With transition-state theory on optB88-vdW//r2SCAN+rVV10, we obtain for TiCl4 adsorbed on a full inhibitor layer of acetic acid (bound by AcOH + NH2* → C2H3O2* + NH3; 4.3 per nm²), less one molecule per cell, on amorphous Si3N4 with 4.3 NH2 and 4.3 NH per nm² (1.16 nm² cell, gas at 10 Pa) (remark: not checked against measurements; one patch of a glass that a learned potential made; the slab has a lower form; with estimated vibrations) a log10 of the equilibrium fractional coverage by the intact molecule, ignoring reactions (250 °C) of -0.1.
Calculations on OsZrSi (space group Pnma) (r2SCAN-relaxed structure, b < a < c) with LAK + Boltzmann transport with a constant mean free path (remark: the same calculation in r2SCAN missed its lab check; its Fermi surface is small, so slight doping could change this greatly; it has a gap, or nearly one, in some functional, so may be no metal; a component's sign depends on the scattering that is assumed) yield an ordinary weak-field Hall coefficient at 295 K (negative if electron-like) (field along a) of 102 ×10⁻¹⁰ m³/C, an ordinary weak-field Hall coefficient at 295 K (negative if electron-like) (field along b) of 119 ×10⁻¹⁰ m³/C, an ordinary weak-field Hall coefficient at 295 K (negative if electron-like) (field along c) of -233 ×10⁻¹⁰ m³/C and an ordinary weak-field Hall coefficient at 295 K (negative if electron-like) (averaged over directions) of -3.99 ×10⁻¹⁰ m³/C.